With LDA, we obtain for Hg₂ZnSeTe₂(100) surface (I4̄m2) (4.5 Å slab) (remark: doubtful: it includes the strain energy of another functional's geometry) a surface energy of 0.32 J/m². Calculations on HfO₂(100) surface (P4₂/nmc) (7.2 Å slab) with WC (remark: doubtful: it includes the strain energy of another functional's geometry) yield a surface energy of 1.25 J/m².